Simulation summary

V2Ru3Ir3 in P-6m2, (20-21) surface by r2SCAN meta-GGA => surface energy 2.88 J/m^2